DFT results

1. TiN (100), bare, reaction Ru(tmm)(CO)3 → Ru(tmm)(CO)2* + CO* (Ru(tmm)(CO)3 = tricarbonyl(trimethylenemethane)ruthenium) at a full inhibitor layer of iodoethane (bound by EtI → C2H5* + I*; 1.7 per nm²), less one molecule per cell,, cell footprint 1.78 nm², gas pressure set to 10 Pa: transition-state theory on rev-vdW-DF2//r2SCAN+rVV10 (remark: not checked against measurements; an unconfirmed saddle; its electronic state is in doubt; with estimated vibrations) Arrhenius activation energy Ea with the adsorbed state as initial state, T = 250 °C 0.76 eV, log10[k(250 °C)/s⁻¹] for the adsorbed precursor state reacting 5.8, log10 of the backward rate constant (s⁻¹) at 250 °C -0.4, log10 of the forward turnover frequency in s⁻¹ at 250 °C, neglecting the reverse reaction -0.8
2. bare amorphous HfO2 surface, tetrakis(dimethylamido)hafnium adsorbed on a full inhibitor layer of aniline (bound by aniline → C6H6N* + H*; 1.7 per nm²), less one molecule per cell,, cell footprint 1.19 nm², gas pressure set to 10 Pa: transition-state theory on ωB97M-V//r2SCAN+rVV10 (remark: not checked against measurements; one patch of a glass that a learned potential made; the reference layer relaxed to a lower form; with estimated vibrations) log10(equilibrium coverage) of the molecularly adsorbed species at 250 °C, as a fraction of sites and with reactions neglected 0.0
3. amorphous SiO2 with 4.1 OH per nm², GaCl3 adsorbed on a full inhibitor layer of (dimethylamino)trimethylsilane (bound by SiMe3(NMe2) + H* → SiC3H9* + C2H7N; 2.8 per nm²), 1.45 nm² cell, gas at 10 Pa: transition-state theory on HSE06-D3(BJ)//r2SCAN+rVV10 (remark: not checked against measurements; one patch of a glass that a learned potential made; the slab has a lower form; with estimated vibrations) log10(equilibrium coverage) of the molecularly adsorbed species at 250 °C, as a fraction of sites and with reactions neglected -6.3
4. Ru(0001) with O adatoms occupying 25% of the hcp hollow sites in a (2×2) array, reaction Ru(EtCp)2 → C14H17Ru* + H* (by C-H scission, on the surface's metal atoms; Ru(EtCp)2 = bis(ethylcyclopentadienyl)ruthenium) at a full inhibitor layer of butanethiol (bound by BuSH → C4H9S* + ½ H2; 5.7 per nm²), less one molecule per cell,, slab cell with a surface area of 1.76 nm²: r2SCAN+rVV10 (remark: an unconfirmed saddle; the reference layer relaxed to a lower form) length of the reacting C–H bond in the transition-state structure 1.70 angstrom, length of the reacting H–Ru bond in the transition-state structure 2.14 angstrom, length of the reacting C–Ru bond in the transition-state structure 2.33 angstrom
5. bare tungsten(110), dichlorobis(cyclopentadienyl)hafnium adsorbed on a full inhibitor layer of aniline (bound by aniline → C6H6N* + ½ H2; 2.7 per nm²), slab cell with a surface area of 1.48 nm²: rev-vdW-DF2//r2SCAN+rVV10 (remark: not checked against measurements) E_ads of the molecule (negative = bound) -0.78 eV